When monoclinic TiSi₃C₄ (010) (Cm) (film thickness 6.3 Å) is calculated with HSEsol, the conduction band minimum below the vacuum level is 3.4 eV.

We ran HISS on Ti3Se2 (I4/mmm) and found that its density of states N(E) averaged over approximately EF ± 0.4 eV is 0.362 states/eV per atom.

We ran DFT-HSE06 on the point defect Zn_{Ti} in B11 TiAu (1/16 substitution) and found that its substitution energy is 1.2 eV.

When a sheet of TaCoTe5 (Cmcm) (2 layers) is calculated with r²SCAN+rVV10, the energy of cleavage is 0.4 J/m².

When hexagonal CsRbLa₂O₄ (P-6m2) is calculated with DFT-PBEsol, the lowest optical phonon frequency at Γ (imaginary shown as negative) is 34.77 1/cm.

We ran DFT-HSE06 on monoclinic Cd₅S₂Se₂Te (010) (Cm) (film thickness 8.6 Å) and found that its calculated energy gap is 2.4 eV.

When a neutral Te-on-Se antisite (next to 4 Hg) in CdHg5Se2Te4 (Cm) (36-atom cell) is calculated with DFT-PBEsol, the average nearest-neighbor outward relaxation at the defect site is 0.120 Å and the largest host-atom relaxation distance is 0.150 Å.

When Au substituting for Ru (next to 7 Al, 6 Ru and 1 Ta) in TaRu6Al5 (C2/m) (1 in 18) is calculated with DFT (LDA) (remark: doubtful: it includes the strain energy of another functional's geometry), the substitution energy is -0.2 eV.

We ran PBEsol+SOC on tetragonal CaPdGa₂Ge (100) (I4mm) (film thickness 4.1 Å) and found that its electron work function is 3.7 eV.

We ran DFT-HSE06 on orthorhombic Nb₂WMo₄ (100) (Fmm2) (film thickness 7.9 Å) and found that its electron work function is 3.8 eV.

We ran DFT-PBEsol on the point defect Cd_{Ag} (5-fold site) in trigonal Ag₂HPO₄ (P3₁12) (1/6 substitution) and found that its calculated maximum gap around the Fermi energy is 1.073 eV and its calculated energy gap between occupied and unoccupied states is 0.000 eV.

When tetragonal MnAu₃ (100) (I4/mmm) (film thickness 4.0 Å) is calculated with BEEF-vdW (remark: doubtful: it includes the strain energy of another functional's geometry), the surface energy σ is 0.9 J/m².